Computed values

## wurtzite GaN (P63mc), Al on Ga's site next to a vacancy of Ga, charge -2, spin 1/2, about C1 symmetry, nucleus: Ga with 4 N at 1.94 to 1.96 Å, 4.74 Å from the atom with the most spin
r2SCAN on HSE06 geometries results
quadrupole coupling eQVzz/h of ⁶⁹Ga: 3.07 MHz
net spin on the atom (in its Voronoi cell): 0.003 electrons